DFT results

r2SCAN+rVV10 predicts that La3Ge3Cl2 (C2/m) has a spin polarization of the current (negative for minority spin) of 0.0 %, a √⟨v_F²⟩ of 3.48 10⁵ m/s, a minimum plasma frequency over all directions of 0.64 eV, a ρλ product of 51.8 10⁻¹⁶ Ω m², a ρ_0λ along the optimal transport axis of 23.4 10⁻¹⁶ Ω m² and a resistivity × electron MFP, worst axis of 330.3 10⁻¹⁶ Ω m².

PBEsol gives HfTaPb5Te (P4/nmm) a spin polarization of the current (negative for minority spin) of 0.0 % and a range of the plasma energy ħω_p over all directions (highest minus lowest) of 3.71 eV.

r2SCAN predicts that HgZn3 (P6_3/mmc, no. 194) has a spin polarization of the current (negative for minority spin) of 0.0 %.

r2SCAN+rVV10 gives Rb2Mo3As3 (P-6m2) a spin polarization of the current (negative for minority spin) of 0.0 %, a v_F of 2.77 10⁵ m/s, a minimum plasma frequency over all directions of 0.66 eV, a ρλ product of 63.9 10⁻¹⁶ Ω m², a ρ_0λ along the optimal transport axis of 27.2 10⁻¹⁶ Ω m² and a resistivity × electron MFP, worst axis of 195.1 10⁻¹⁶ Ω m².

r2SCAN gives Ti4AlSi7 (I-4m2, no. 119) a spin polarization of the current (negative for minority spin) of 0.0 %, a minimum plasma frequency over all directions of 1.69 eV, a highest Drude plasma frequency along any direction of 2.84 eV, a ρλ product of 29.3 10⁻¹⁶ Ω m², a ρ_0λ along the optimal transport axis of 23.4 10⁻¹⁶ Ω m² and a resistivity × electron MFP, worst axis of 59.1 10⁻¹⁶ Ω m².

r2SCAN+rVV10 gives alpha-V3S a spin polarization of the current (negative for minority spin) of 0.0 %, a √⟨v_F²⟩ of 1.53 10⁵ m/s, a minimum plasma frequency over all directions of 1.70 eV, a ρλ product of 21.4 10⁻¹⁶ Ω m², a ρ_0λ along the optimal transport axis of 15.4 10⁻¹⁶ Ω m² and a resistivity × electron MFP, worst axis of 26.5 10⁻¹⁶ Ω m².

PBE predicts that Ti7Ru4Cu4 (I4/mmm) has a spin polarization of the current (negative for minority spin) of 0.0 % and an intermediate plasma frequency ω_p normalized to the smallest ω_p of 3.6.

r2SCAN+rVV10 gives ThRh3Ga2 (P6/mmm, no. 191) a spin polarization of the current (negative for minority spin) of 0.0 %, a √⟨v_F²⟩ of 7.33 10⁵ m/s, a minimum plasma frequency over all directions of 3.04 eV, a ρλ product of 16.9 10⁻¹⁶ Ω m², a ρ_0λ along the optimal transport axis of 8.1 10⁻¹⁶ Ω m² and a resistivity × electron MFP, worst axis of 36.6 10⁻¹⁶ Ω m².

r2SCAN predicts that Ca5La4Pd6 (R3) has a spin polarization of the current (negative for minority spin) of 0.0 %, a minimum plasma frequency over all directions of 1.32 eV, a highest Drude plasma frequency along any direction of 1.44 eV, a ρλ product of 57.2 10⁻¹⁶ Ω m², a ρ_0λ along the optimal transport axis of 50.6 10⁻¹⁶ Ω m² and a resistivity × electron MFP, worst axis of 61.2 10⁻¹⁶ Ω m².

r2SCAN predicts that Sc2FeH2 (I4/mmm, no. 139) has a spin polarization of the current (negative for minority spin) of 0.0 %, a minimum plasma frequency over all directions of 0.79 eV, a highest Drude plasma frequency along any direction of 4.20 eV, a ρλ product of 13.2 10⁻¹⁶ Ω m², a ρ_0λ along the optimal transport axis of 9.0 10⁻¹⁶ Ω m² and a resistivity × electron MFP, worst axis of 161.4 10⁻¹⁶ Ω m².

r2SCAN predicts that Sr2C2I (C2/c, no. 15) has a spin polarization of the current (negative for minority spin) of 0.0 %, a minimum plasma frequency over all directions of 1.50 eV, a highest Drude plasma frequency along any direction of 2.74 eV, a ρλ product of 31.9 10⁻¹⁶ Ω m², a ρ_0λ along the optimal transport axis of 24.8 10⁻¹⁶ Ω m² and a resistivity × electron MFP, worst axis of 59.5 10⁻¹⁶ Ω m².

r2SCAN predicts that V3Ga2Al7 (I4/mmm, no. 139) has a spin polarization of the current (negative for minority spin) of 0.0 %, a minimum plasma frequency over all directions of 0.97 eV, a highest Drude plasma frequency along any direction of 1.34 eV, a ρλ product of 82.8 10⁻¹⁶ Ω m², a ρ_0λ along the optimal transport axis of 55.2 10⁻¹⁶ Ω m² and a resistivity × electron MFP, worst axis of 110.4 10⁻¹⁶ Ω m².

r2SCAN gives Y3Ir (Pnma, no. 62) a spin polarization of the current (negative for minority spin) of 0.0 %, a minimum plasma frequency over all directions of 1.63 eV, a highest Drude plasma frequency along any direction of 1.87 eV, a ρλ product of 32.8 10⁻¹⁶ Ω m², a ρ_0λ along the optimal transport axis of 30.2 10⁻¹⁶ Ω m² and a resistivity × electron MFP, worst axis of 34.4 10⁻¹⁶ Ω m².

r2SCAN gives KLu2Zn3Ge3 (P-6m2, no. 187) a spin polarization of the current (negative for minority spin) of 0.0 %, a minimum plasma frequency over all directions of 1.41 eV, a highest Drude plasma frequency along any direction of 3.65 eV, a ρλ product of 25.1 10⁻¹⁶ Ω m², a ρ_0λ along the optimal transport axis of 19.4 10⁻¹⁶ Ω m² and a resistivity × electron MFP, worst axis of 60.9 10⁻¹⁶ Ω m².

r2SCAN predicts that Lu5Ge3 (P6_3/mcm, no. 193) has a spin polarization of the current (negative for minority spin) of 0.0 %, a minimum plasma frequency over all directions of 1.93 eV, a highest Drude plasma frequency along any direction of 2.17 eV, a ρλ product of 38.3 10⁻¹⁶ Ω m², a ρ_0λ along the optimal transport axis of 30.1 10⁻¹⁶ Ω m² and a resistivity × electron MFP, worst axis of 44.3 10⁻¹⁶ Ω m².

r2SCAN predicts that NbPS (Immm, no. 71) has a spin polarization of the current (negative for minority spin) of 0.0 %, a minimum plasma frequency over all directions of 1.72 eV, a highest Drude plasma frequency along any direction of 3.10 eV, a ρλ product of 23.3 10⁻¹⁶ Ω m², a resistivity–mean free path product along the most favorable axis of 18.1 10⁻¹⁶ Ω m² and a resistivity × electron MFP, worst axis of 48.1 10⁻¹⁶ Ω m².

r2SCAN+rVV10 gives TiTaTe4 (P2/m, no. 10) a spin polarization of the current (negative for minority spin) of 0.0 %, a √⟨v_F²⟩ of 4.90 10⁵ m/s, a minimum plasma frequency over all directions of 1.46 eV, a ρλ product of 20.9 10⁻¹⁶ Ω m², a ρ_0λ along the optimal transport axis of 14.7 10⁻¹⁶ Ω m² and a resistivity × electron MFP, worst axis of 100.0 10⁻¹⁶ Ω m².

r2SCAN gives MnRuP (P-62m) a spin polarization of the current (negative for minority spin) of -56 %, a minimum plasma frequency over all directions of 2.16 eV, a highest Drude plasma frequency along any direction of 4.26 eV, a ρλ product of 23.9 10⁻¹⁶ Ω m², a ρ_0λ along the optimal transport axis of 12.1 10⁻¹⁶ Ω m² and a resistivity × electron MFP, worst axis of 47.2 10⁻¹⁶ Ω m².

r2SCAN+rVV10 predicts that La4Ac2B2N7 (C2/m, no. 12) has a spin polarization of the current (negative for minority spin) of 0.0 %, a √⟨v_F²⟩ of 4.10 10⁵ m/s, a minimum plasma frequency over all directions of 0.50 eV, a ρλ product of 105.3 10⁻¹⁶ Ω m², a ρ_0λ along the optimal transport axis of 42.8 10⁻¹⁶ Ω m² and a resistivity × electron MFP, worst axis of 675.7 10⁻¹⁶ Ω m².

r2SCAN+rVV10 gives LiScZn4 (Pmmm) a spin polarization of the current (negative for minority spin) of 0.0 %, a √⟨v_F²⟩ of 6.40 10⁵ m/s, a minimum plasma frequency over all directions of 3.22 eV, a ρλ product of 16.0 10⁻¹⁶ Ω m², a ρ_0λ along the optimal transport axis of 10.8 10⁻¹⁶ Ω m² and a resistivity × electron MFP, worst axis of 26.9 10⁻¹⁶ Ω m².

r2SCAN gives LaMnCuGe2 (P4/nmm, no. 129) a spin polarization of the current (negative for minority spin) of 0.0 %, a minimum plasma frequency over all directions of 1.29 eV, a highest Drude plasma frequency along any direction of 2.51 eV, a ρλ product of 33.5 10⁻¹⁶ Ω m², a ρ_0λ along the optimal transport axis of 25.5 10⁻¹⁶ Ω m² and a resistivity × electron MFP, worst axis of 90.1 10⁻¹⁶ Ω m².

r2SCAN gives Hf10In3Sb3 (P-62m, no. 189) a spin polarization of the current (negative for minority spin) of 0.0 %, a minimum plasma frequency over all directions of 1.89 eV, a highest Drude plasma frequency along any direction of 3.06 eV, a ρλ product of 31.5 10⁻¹⁶ Ω m², a ρ_0λ along the optimal transport axis of 19.6 10⁻¹⁶ Ω m² and a resistivity × electron MFP, worst axis of 45.1 10⁻¹⁶ Ω m².

r2SCAN+rVV10 gives Y3Si3F2 (Cmcm, no. 63) a spin polarization of the current (negative for minority spin) of 0.0 %, a √⟨v_F²⟩ of 3.62 10⁵ m/s, a minimum plasma frequency over all directions of 0.46 eV, a ρλ product of 29.8 10⁻¹⁶ Ω m², a ρ_0λ along the optimal transport axis of 14.0 10⁻¹⁶ Ω m² and a resistivity × electron MFP, worst axis of 785.0 10⁻¹⁶ Ω m².

r2SCAN+rVV10 predicts that NdRu2Rh2B4 (P-4) has a spin polarization of the current (negative for minority spin) of 0.0 %, a √⟨v_F²⟩ of 2.10 10⁵ m/s, a minimum plasma frequency over all directions of 1.28 eV, a ρλ product of 22.4 10⁻¹⁶ Ω m², a ρ_0λ along the optimal transport axis of 10.5 10⁻¹⁶ Ω m² and a resistivity × electron MFP, worst axis of 51.5 10⁻¹⁶ Ω m².